DFT results

HSE06 on r2SCAN geometries gives an O atom (bonded to 2 Ga and 2 Zn at 1.89 to 2.22 Å) in amorphous Ga-Zn oxide (Ga:Zn = 1:1) (defect-free, quenched sample 8) (remark: such values missed their lab check; a learned potential made the glass) a C_Q(¹⁷O) of 2.99 MHz.
r2SCAN meta-GGA gives Ir on Hf's site at the I2 stacking fault on (0001) in Hf (P63/mmc) (remark: this method missed its lab check; a lower structure may be missing) a Δγ per 1% of sites (dilute random solution estimate) of -12.4 mJ/m².
HSE06 hybrid DFT gives Cd on Ga's site next to interstitial Ga in wurtzite GaN (P63mc) (charge +1, spin 1/2, about Cs symmetry, nucleus: N with 4 Ga at 1.94 to 1.97 Å, 2.79 Å from the atom with the most spin) (remark: this charge is never the stable one) an isotropic ¹⁴N hfcc of 29.0 MHz, a dipolar hyperfine coupling T of ¹⁴N (A∥ = A_iso + 2T) of 3.01 MHz, a ¹⁴N nuclear quadrupole coupling constant of 0.63 MHz, a quadrupolar asymmetry parameter ηQ of 0.56, a spin-up minus spin-down electron count in the atom's Voronoi cell of 0.065 electrons and a s-orbital spin population in the atom's PAW sphere of 0.010 electrons.
DD-PBE0 on HSE06 geometries gives Si_{Hf}-V_{O} in ferroelectric orthorhombic hafnium(IV) oxide (charge -1, spin 1/2, on the O site with 3 Hf at a mean 2.10 Å, about C1 symmetry, nucleus: O with 3 Hf at 2.08 to 2.12 Å, 2.73 Å from the atom with the most spin) (remark: the electron may be partly the host's own) a ¹⁷O isotropic hyperfine coupling constant of -28.9 MHz, an anisotropic part b of the ¹⁷O hyperfine interaction (A∥ = a_iso + 2b) of -3.52 MHz, a quadrupolar coupling constant χ of oxygen-17 of -1.48 MHz and a spin-up minus spin-down electron count in the atom's Voronoi cell of 0.035 electrons.
transition-state theory on ωB97M-V//r2SCAN+rVV10 gives the reaction O-H* + Fe(iPr-amd)2 → O-Fe(iPr-amd)* + HiPr-amd (first ligand exchange; iPr-amd = N,N'-diisopropylacetamidinato) on hydroxylated α-Al2O3(0001) with 15.3 bridging OH/nm² (1.37 nm² surface cell) (remark: r2SCAN+rVV10 missed its lab check on barriers; crowded by its periodic images; the products lie above the transition state) a log₁₀ of the first-order rate constant for reaction from the adsorbed state, in s⁻¹, at 100 °C of 8.3, a log₁₀ of the first-order rate constant for reaction from the adsorbed state, in s⁻¹, at 200 °C of 9.3, a log₁₀ of the first-order rate constant for reaction from the adsorbed state, in s⁻¹, at 300 °C of 9.9 and a log₁₀ of the first-order rate constant for reaction from the adsorbed state, in s⁻¹, at 400 °C of 10.3.
r2SCAN+rVV10 gives SrTiO3(001) (tetragonal, SrO-terminated), starting from the bare surface, with 5.0 O per square nanometre exchanged for 2 Cl apiece (1.21 nm² surface cell) (remark: a rebuilt layer, which a real surface needn't reach; from a provisional projection) a ⟨ICOHP⟩ of intact Sr–O back bonds before modification (lifted surface Sr bearing 5 added Cl) of -0.74 eV and a post-modification average ICOHP of the intact back-bonds to O from a raised surface Sr coordinated to 5 added Cl of -0.96 eV.
DFT-LDA gives tetragonal P42/nmc ZrO2 co-doped with Al on 3.12% of cation sites and H on 1.56% of anion sites (fully relaxed Zr31AlO63H supercell, one special quasi-random structure) (remark: the same calculation in r2SCAN+rVV10 missed its lab check) a total energy difference with respect to the polar Pca2_1 polymorph of -1.9 meV per formula unit.
r2SCAN meta-GGA gives vanadium incorporated on the Al sublattice in OsAl (Pm-3m) a net Bader charge of vanadium of 1.32 e, a V site moment, m(V) of 0 μ_B, a relaxation volume of 0.1 Å3, a d_min(V-Os) of 2.59 Å and a d_min(V-Al) of 3.00 Å.
PBE0-D3(BJ)//ωB97X-D3(BJ) predicts that the gas-phase dissociative electron attachment e⁻ + Co(EtCp)(OH) → Co(EtCp) + OH⁻ (remark: not checked against measurements) has a thermochemical threshold at 0 K of 2.63 eV.
ωB97M-V/SMD//B3LYP-D4 gives the second transition state in the aqueous cleavage of the Si-Si bond of SiH2(OH)-SiH3 (a cluster model of silicon) by NH2O⁻ (3 further explicit waters, etchant at 1 mol/L, associative path; at this point: Si-Si breaks) a Wiberg bond index of the Si–Si bond to the leaving group of 0.23, a central Si atomic charge (IAO) of 1.27 e and an IAO charge on the leaving Si of -0.26 e.
rev-vdW-DF2 gives Nb_Cu in CuAl2(001) (θ phase, Al-terminated, site depth 1.0 Å) a Nb height above the topmost atoms of the clean surface of -0.74 Å, an off-center displacement of Nb of 0.44 Å, a d_min(Nb–Al) of 2.67 Å, a d_min(Nb–Cu) of 2.74 Å, a Bader effective charge of Nb of -0.56 e and a max. host atom displacement of 1.03 Å.
HSE06 hybrid DFT gives Au on Si's site next to interstitial Na in diamond cubic Si (Fd-3m) (charge -1, spin 1/2, about C1 symmetry, nucleus: Si with 3 Si at 2.32 to 2.40 Å, 1 Au at 2.46 Å and 1 Na at 2.76 Å, 3.85 Å from the atom with the most spin) (remark: rough, as it's sensitive to the k-mesh; the isotropic part lacks core polarization) an isotropic part of the ²⁹Si hyperfine tensor of -34.9 MHz and an axial component b of the ²⁹Si hyperfine tensor (A∥ = a + 2b) of -7.85 MHz.
PBEsol on rescaled r2SCAN geometries gives cleavage through a sheet of Y on Rh sites in the (111) plane of Rh (elemental rhodium) (Fm-3m) (4.0 Y atoms/nm² (1 per 4 primitive surface cells), charge-neutral supercell, cleaved between atomic layers 2.19 Å apart) (remark: the same calculation in r2SCAN missed its lab check; may be of another magnetic state) a change in relaxed work of separation per Y atom (bulk-to-surface segregation energy, negative if embrittling) of -1.48 eV and a relative change in relaxed cleavage energy compared with the pristine crystal of -19.6 %.
r2SCAN ΔSCF on r2SCAN+rVV10 geometries gives an F atom (bonded to 2 W of the surface; one of 2 alike) of the adsorbed product of the step WF5* → WF4* + F* (earlier: WF6 dissociates at its bond to F) on pristine tungsten (110) substrate (surface concentration Γ = 0.88 nm⁻²) (remark: not checked against measurements; the product may have lower forms) a BE(F 1s) + Φ(adsorbate-free surface) − BE(F 1s, F bonded to W in WF6 gas) of -4.00 eV, a F 1s BE shift, initial-state part (adsorbate-free surface WF added, reference: F bonded to W in gas-phase WF6) of -0.87 eV and an electronic relaxation part of the work-function-corrected fluorine 1s XPS shift vs. F attached to W in WF6 vapour (Φ of the adsorbate-free surface added) of -3.13 eV.
r2SCAN meta-GGA predicts that Nb_{Al} in magnesium aluminium oxide spinel (Fd-3m) (remark: the spin is unsure) has a m_loc(Nb), q = -1, PAW-sphere projection of 2.06 μ_B.
r2SCAN meta-GGA predicts that an O atom (of a hydroxyl; neighbours Ga at 1.90 Å (which has 4 O), Zn at 2.08 Å (4 O), Zn at 2.26 Å (5 O); H at 1.012 Å; 1.01 Å from the defect) at interstitial H (charge +1; as a hydroxyl; nearest metals Ga at 2.4 Å, Zn at 2.4 Å, Zn at 2.5 Å, Ga at 2.6 Å and Zn at 2.7 Å) in amorphous Ga-Zn-O with Ga:Zn = 1:5 (remark: such values missed their lab check; a learned potential made the glass; the sign means little, as η is near 1) has a C_Q(¹⁷O) of 4.24 MHz and a ηQ of 0.89.